Computed values

1. Rb3NpO4 [P2/c]: DFT-r2SCAN nearest neighbours (Np–O) 2.05 Å, nearest neighbours (Rb–O) 2.71 Å